Calculated properties

Formula & Symmetry & Case & Theory & Remark & Mean initial-state Hf 4f binding energy shift of 2 atoms at 1.7 Å from the defect centre, relative to the pristine crystal [eV] & Mean initial-state Hf 4f binding energy shift of 2 atoms at 2.9 Å from the defect centre, relative to the pristine crystal [eV] & Mean initial-state Hf 4f binding energy shift of 2 atoms at 3.3 Å from the defect centre, relative to the pristine crystal [eV] \\
\hline
monoclinic HfO2 & P21/c & vacancy of O next to a vacancy of O, charge 0, on the O site with 4 Hf at 2.14 to 2.25 Å & r2SCAN meta-GGA & such values missed their lab check, which had only other elements; the frozen core may make Hf's shifts 10 to 20% too large & -0.41 & -0.31 & -0.10 \\